According to ωB97M-V//ωB97X-D3(BJ), the reactant adduct in the vapor-phase protolysis step MoO2I2 + H2O2 → MoO2(OOH)I + HI (2S+1 = 1) (remark: not checked against measurements) has a ΔH_298 with respect to the isolated reactants of -34.6 kJ mol⁻¹.
At the r2SCAN-D4//ωB97X-D3(BJ) level, the post-reaction complex for the gas-phase silyl transfer WOF4 + SiHCl3 → WO(SiCl3)F3 + HF (2S+1 = 1) (remark: not checked against measurements) shows a ΔH_298 with respect to the isolated reactants of 96.7 kJ mol⁻¹.
According to PW6B95-D3(BJ)//ωB97X-D3(BJ), the reactant adduct in the vapor-phase protolysis step In(CH3)3 + CH3CH2OH → In(CH3CH2O)(CH3)2 + CH4 (2S+1 = 1) (remark: not checked against measurements) has a ΔH_298 with respect to the isolated reactants of -44.3 kJ mol⁻¹.
At the PW6B95-D3(BJ)//ωB97X-D3(BJ) level, the reactant complex (RC) for the ligand-exchange reaction Pt(CH2CHCH2)2 + AlH3 → PtH(CH2CHCH2) + AlH2(CH2CHCH2) in the gas phase (2S+1 = 1) (remark: not checked against measurements) shows a ΔH_298 with respect to the isolated reactants of -76.0 kJ mol⁻¹.
At the r2SCAN-D4//ωB97X-D3(BJ) level, the product complex for the gas-phase ligand-exchange reaction NbH3F2 + AlH3 → NbH4F + AlH2F (2S+1 = 1) (remark: not checked against measurements) shows a ΔH_298 with respect to the isolated reactants of -147.8 kJ mol⁻¹.
According to PBE0-D3(BJ)//ωB97X-D3(BJ), the reactant complex of the gas-phase reaction Ru(C2H5)Cp(CO)2 + Si(NH2)(OSiH3)3 → Ru(NH2)Cp(CO)2 + Si(OSiH3)3(CH2CH3) (singlet; second reactant: a molecular model of an amino group on oxide; surface modeled: silicon oxynitride) (remark: not checked against measurements) has a ΔH_298 with respect to the isolated reactants of -25.2 kJ mol⁻¹.
At the PW6B95-D3(BJ)//ωB97X-D3(BJ) level, the reactant complex of the gas-phase oxidative addition WCp2 + SiH2Cl2 → W(SiH2Cl)Cp2Cl (in the S = 1 spin state) (remark: not checked against measurements; strong spin-orbit coupling is left out) shows a ΔH_298 with respect to the isolated reactants of -53.7 kJ mol⁻¹.
According to r2SCAN-D4//ωB97X-D3(BJ), the reactant complex of the gas-phase protolysis In(CH3)F2 + HF → InF3 + CH4 (singlet) (remark: not checked against measurements) has a ΔH_298 with respect to the isolated reactants of -69.3 kJ mol⁻¹.
At the PBE0-D3(BJ)//ωB97X-D3(BJ) level, the reactant adduct in the vapor-phase protolysis step SiH3N(CH3)2 + CH3C(O)OH → SiH3OC(CH3)(O) + HN(CH3)2 (2S+1 = 1) (remark: not checked against measurements) shows a ΔH_298 with respect to the isolated reactants of -39.2 kJ mol⁻¹.
At the PW6B95-D3(BJ)//ωB97X-D3(BJ) level, the reactant complex of the gas-phase ligand exchange Al(CH3CH(CH3)O)(CH3)2 + SiCl(CH3)3 → Al(CH3)2Cl + Si(CH3)3(OCH(CH3)2) (2S+1 = 1) (remark: not checked against measurements) shows a ΔH_298 with respect to the isolated reactants of -41.1 kJ mol⁻¹.
According to PBE0-D3(BJ)//ωB97X-D3(BJ), the reactant complex (RC) for the ligand-exchange reaction InHF2 + BH3 → InH2F + BH2F in the gas phase (2S+1 = 1) (remark: not checked against measurements) has a ΔH_298 with respect to the isolated reactants of -101.3 kJ mol⁻¹.
According to ωB97M-V//ωB97X-D3(BJ), the product complex of the gas-phase ligand exchange Nb(CH3)3Cl2 + BH3 → NbH(CH3)2Cl2 + BH2CH3 (singlet) (remark: not checked against measurements) has a ΔH_298 with respect to the isolated reactants of -144.6 kJ mol⁻¹.
According to PW6B95-D3(BJ)//ωB97X-D3(BJ), an intermediate of the gas-phase ligand exchange Co(tmeda)Cl2 + AlH(CH3)2 → CoH(tmeda)Cl + Al(CH3)2Cl (quartet, with both the old and the new bonds; tmeda: tetramethylethylenediamine) (remark: not checked against measurements) has a ΔH_298 with respect to the isolated reactants of -123.3 kJ mol⁻¹.
At the ωB97M-V//ωB97X-D3(BJ) level, the reactant complex of the gas-phase abstraction Ni(EtCp)2 + F → Ni(cyclo[C(CHCH3)CHCHCHCH])(EtCp) + HF (doublet state) (remark: not checked against measurements) shows a ΔH_298 with respect to the isolated reactants of -204.0 kJ mol⁻¹.
According to PBE0-D3(BJ)//ωB97X-D3(BJ) (ωB97X-V for some structures), the product complex of Co(CH2CHCH2)(CO)3 + CH3CH(CH3)OH → Co(CH3CH(CH3)O)(CO)3 + CH3CHCH2 (gas-phase protolysis) (2S+1 = 1) (remark: not checked against measurements) has a ΔH_298 with respect to the isolated reactants of 29.7 kJ mol⁻¹.
According to PW6B95-D3(BJ)//ωB97X-D3(BJ), the reactant adduct in the vapor-phase protolysis step BBr2OH + H2O → BBr(OH)2 + HBr (2S+1 = 1) (remark: not checked against measurements) has a ΔH_298 with respect to the isolated reactants of -32.3 kJ mol⁻¹.